DFT results

Na4SiGeS5O (Cm) / SevenNet-l3i5 (machine-learned potential) / polycrystalline shear wave velocity: 2.195 km s⁻¹ / Debye temperature ΘD from the average sound velocity: 256.2 K
Mg2CdC3N6 (C2/m) / PET-OMat-S (machine-learned potential) / polycrystalline shear wave velocity: 3.185 km s⁻¹ / Debye temperature ΘD from the average sound velocity: 465.0 K
Sr3Ti2RuO9 (P-3m1) / r2SCAN meta-GGA / polycrystalline shear wave velocity: 4.400 km s⁻¹ / Debye temperature ΘD from the average sound velocity: 636.6 K
Li4Ta3NbO12 (R3) / MACE-MPA-0+D3(BJ) (machine-learned potential) / polycrystalline shear wave velocity: 3.526 km s⁻¹ / Debye temperature ΘD from the average sound velocity: 529.1 K
Sc8AlInN10 (P2/m) / PET-OMAD-S (machine-learned potential) / polycrystalline shear wave velocity: 5.407 km s⁻¹ / Debye temperature ΘD from the average sound velocity: 799.6 K
Si5Ge3 (P-43m) / DFT (PBE) / polycrystalline shear wave velocity: 4.144 km s⁻¹ / Debye temperature ΘD from the average sound velocity: 488.8 K
Ga4AsP3 (P-43m) / PET-MAD-S 1.6 (machine-learned potential) / polycrystalline shear wave velocity: 3.245 km s⁻¹ / Debye temperature ΘD from the average sound velocity: 389.1 K
Al6PAs5 (Pm) / GFN1-xTB (tight binding) / polycrystalline shear wave velocity: 2.841 km s⁻¹ / Debye temperature ΘD from the average sound velocity: 339.9 K